First-principles data

| Compound | Symmetry | System | Functional | Remark | Result |
|---|---|---|---|---|---|
| Sc3Ni2Zn3 | P-62m | (11-20) surface, ending in Sc over 2 Ni and, on the other side, ending in 2 Sc over Zn | r²SCAN | - | averaged surface energy E_surf 1.60 J m⁻²; mean tensile surface stress τ (in-plane average) 1.4 N/m |
| monoclinic Zr₈C₂N₃ (310) | C2/m | terminated by Zr over half a plane of Zr and N | r²SCAN | - | Zr surface-atom displacement along the outward normal, referenced to the slab center -0.28 Å |
| diamond cubic silicon | - | divacancy (V_Si–V_Si) | r²SCAN | - | lowest obtained energy ΔE_min at 4.52 Å defect spacing and charge 0, measured from the closest-pair configuration 1.86 eV; lowest obtained energy ΔE_min at 5.45 Å defect spacing and charge 0, measured from the closest-pair configuration 2.04 eV |
| 4H-tin disulfide | - | N-for-S substitution (N_S), Wyck. 2b, frac. coords. 1/3 2/3 0.38 | r2SCAN+rVV10 with HSE06 band edges | - | zero-phonon line (ZPL) for hole capture at q = -1 1.37 eV; Franck-Condon shift d_FC for capture of a hole by a center of charge -1 0.57 eV; mean phonon energy ħω for hole capture at q = -1 27 meV; S (Huang–Rhys, lower bound) for h⁺ capture at q = -1 20.6; classical barrier ΔE_b for non-radiative hole capture in the -1 charge state 0.29 eV; vertical emission energy for radiative hole capture by the -1 state 0.81 eV |
| orthorhombic palladium disulfide | - | H at an interstitial site (Hᵢ) | r2SCAN+rVV10 with HSE06 band edges | - | trap level E_t − E_v (+/−) 0.42 eV; trap depth E_c − E_t (+/−) 0.43 eV |
| cubic Ni₂GaO₄ | Fd-3m | - | r2SCAN+U | - | E_f -1.50 eV/atom |
| monoclinic C₈H₈O₂ | P2₁/c | N-for-O substitution (N_O), at (0.24, 0.72, 0.47) on a 4e lattice site | r2SCAN+rVV10 with HSE06 band edges | - | number of unpaired electrons per defect of charge 0 1; number of unpaired electrons per defect of charge -1 0.00 |
| monoclinic MgCd₂Te₃ | Cc | Ni-for-Mg substitution (Ni_Mg), growth conditions most conducive to defect formation | r2SCAN+rVV10 with HSE06 band edges | - | defect formation energy of the +2 charge state for E_F at the valence band edge 0.99 eV; defect formation energy of the +1 charge state for E_F at the valence band edge 0.63 eV; defect formation energy of the 0 charge state for E_F at the valence band edge 0.81 eV; defect formation energy of the -1 charge state for E_F at the valence band edge 2.27 eV; defect formation energy of the -2 charge state for E_F at the valence band edge 4.75 eV |
| Fr2ZrW3O12 | C2 | Zr vacancy, in the growth that favours it most | r2SCAN with HSE06 band edges | - | defect formation energy of the +3 charge state for E_F at the valence band edge 0.48 eV; defect formation energy of the +2 charge state for E_F at the valence band edge 2.39 eV; defect formation energy of the +1 charge state for E_F at the valence band edge 4.22 eV; defect formation energy of the 0 charge state for E_F at the valence band edge 6.18 eV; defect formation energy of the -1 charge state for E_F at the valence band edge 8.17 eV; defect formation energy of the -4 charge state for E_F at the valence band edge 14.31 eV |
| orthorhombic YSc₄O (021) | Cmcm | terminated by Y over Sc | r²SCAN | - | Y surface-atom displacement along the outward normal, referenced to the slab center 0.28 Å |
| C5H8CuO5 | P21/c | - | r2SCAN+rVV10 | - | layer exfoliation energy 13.2 meV/Å²; exfoliation energy E_exf 14 meV per atom; monolayer ionization potential 5.58 eV; monolayer EA 3.73 eV |
| FeAlO(PO4) | P21/c | (100) surface, ending in Fe over O | r2SCAN+U | - | Fe magnetic moment (topmost sites, within atomic spheres) 3.35 Bohr magnetons |
| monoclinic Bi₂Te₂O₇ (001) | C2/m | terminated by half a plane of O over Te, from the bulk band edges | HSE | - | CBM depth below vacuum 2.12 eV |
| LiNO3·3H2O | Cmcm | (110) surface, ending in H over OH | r2SCAN+rVV10 | - | E_surf 0.24 J m⁻² |
| monoclinic Na₂CaP₂S₆·8H₂O (11-1) | C2/c | terminated by S over NaPS, from the bulk band edges | r2SCAN+rVV10 | - | CBM depth below vacuum 2.43 eV |
| montroydite (HgO) | Pnma | (010) surface, ending in HgO over HgO | r2SCAN+rVV10 | - | E_surf 0.38 J m⁻² |
| tetragonal yttrium chromate(V) (YCrO₄) | I4₁/a | - | r2SCAN+U | - | E_f -2.78 eV/atom |
| cubic perovskite cesium cadmium fluoride (210) | - | terminated by F (out of CsF) over CdF (out of CdF₂) and CsF, from the bulk band edges | r²SCAN | - | VBM depth below vacuum 7.82 eV |
| rhombohedral Sc₃GaO₆ | R-3 | Mg-for-Sc substitution (Mg_Sc) | r2SCAN with HSE06 band edges | further charges may be stable | zero-phonon line for electron capture in charge state 0 5.19 eV; d_FC (electron capture, initial charge state 0) 1.13 eV; mean energy of the phonons coupled to electron capture by a center of charge 0 58 meV; Huang–Rhys factor S (lower bound, electron capture, q = 0) 19.4; classical ΔE_b for nonradiative electron capture at charge 0 3.65 eV; E_em (radiative e⁻ capture, initial charge 0) 4.06 eV |
| delta-gallium selenide | - | H at an interstitial site (Hᵢ) | r2SCAN+rVV10 with HSE06 band edges | - | trap level E_t − E_v (+/−) 0.73 eV; trap depth E_c − E_t (+/−) 1.13 eV |
| rhombohedral Ti₃Ni₄Zn (01-12) | R-3m | terminated by Ni over TiZn | r²SCAN | - | work function 3.66 eV |
| Ag2SnGeS4 | Pmn21 | Sn on Ag's site, in the growth that favours it most | r2SCAN with HSE06 band edges | further charges may be stable | defect formation energy with E_F halfway between the VBM and CBM 1.03 eV |
| tetragonal LiSrN (100) | P4₂/mmc | terminated by half a plane of Sr₂N over Li₂N, from the bulk band edges | r²SCAN | - | VBM depth below vacuum 1.85 eV |
| cubic barium zirconate | - | Ba hopping between interstitial positions, ion charge: 2, path: the easiest | r2SCAN on a learned potential's paths | - | diffusion energy barrier 0.87 eV |